Al(OH)F2 (Cc) by r2SCAN => shear modulus 73 GPa, Young's modulus 160 GPa
CALGO (I4mm) by r2SCAN => shear modulus 111 GPa, Young's modulus 276 GPa
B2 GdAu by PBE => shear modulus 29.1 GPa, Young's modulus 78 GPa
Na3BS3 (R-3c) by PBE => shear modulus 10.9 GPa, Young's modulus 28 GPa
NdMg7 (Pmmn) by PBE => shear modulus 18 GPa, Young's modulus 47 GPa
sodium gadolinium sulfide (R-3m) by r2SCAN => shear modulus 31.7 GPa, Young's modulus 78 GPa
V3PN (Cmcm) by r2SCAN => shear modulus 121 GPa, Young's modulus 312 GPa
Gd3ZrSbAs3 (Pm-3m) by r2SCAN => shear modulus 54 GPa, Young's modulus 132 GPa
K3AgCr2O8 (P-3m1) by r2SCAN+rVV10 => shear modulus 17 GPa, Young's modulus 44 GPa
K2Mg2W2O9 (P321) by r2SCAN+rVV10 => shear modulus 40 GPa, Young's modulus 104 GPa
K2LiMnF6 (I4/mmm) by r2SCAN+U => shear modulus 29.5 GPa, Young's modulus 75 GPa
Cs2MnTe2 (Ibam) by r2SCAN+rVV10 => shear modulus 4 GPa, Young's modulus 12 GPa
Rb5Au3S4 (C2) by r2SCAN+rVV10 => shear modulus 5 GPa, Young's modulus 14 GPa
LiMgBN2 (I-4m2) by r2SCAN => shear modulus 26 GPa, Young's modulus 70 GPa
LuNi4Cd (F-43m) by r2SCAN => shear modulus 73 GPa, Young's modulus 189 GPa
TlHgF2 (C2/m) by r2SCAN+rVV10 => shear modulus 12 GPa, Young's modulus 32 GPa